[HSE06 hybrid DFT] monoclinic hafnium(IV) oxide, complex of substitutional Al on the Hf site and substitutional Nb on the Hf site, charge +1, spin 1/2, about C1 symmetry, nucleus: Hf with 7 O at 2.03 to 2.32 Å, 2.32 Å from the atom with the most spin (remark: a lower, rearranged state exists; the isotropic part lacks core polarization): ¹⁷⁷Hf A-tensor eigenvalue of smallest magnitude = -12.9 MHz, intermediate-magnitude principal value of the ¹⁷⁷Hf hyperfine tensor = -13.4 MHz, largest-magnitude principal value of the ¹⁷⁷Hf hyperfine tensor = -15.4 MHz